the (100) monoclinic Cs₂CdAsH surface (P2₁/m, no. 11) (21.7 Å thin film) was studied in r2SCAN meta-GGA, where its E_surf equals 0.10 J/m2.